## scandium digermanide (ScGe<sub>2</sub>) in Cmcm, no. 63, averaged over orientations, single crystal with fully diffuse surfaces
PBEsol + a Boltzmann size-effect model results
remark: not checked against measurements; its bulk resistivity comes from a calculation that missed its lab check
295 K resistivity of a 5 nm-thick film: 30.2 μΩ-cm
295 K resistivity of a 10 nm-thick film: 23.7 μΩ-cm
295 K resistivity of a 20 nm-thick film: 20.3 μΩ-cm
295 K resistivity of a 50 nm-thick film: 18.4 μΩ-cm

## D022-TiGa<sub>3</sub> in I4/mmm, no. 139, averaged over orientations, single crystal with fully diffuse surfaces
r2SCAN + a Boltzmann size-effect model results
remark: not checked against measurements; its bulk resistivity comes from a calculation that missed its lab check
295 K resistivity of a 5 nm-thick film: 25.0 μΩ-cm
295 K resistivity of a 10 nm-thick film: 18.6 μΩ-cm
295 K resistivity of a 20 nm-thick film: 15.1 μΩ-cm
295 K resistivity of a 50 nm-thick film: 13.0 μΩ-cm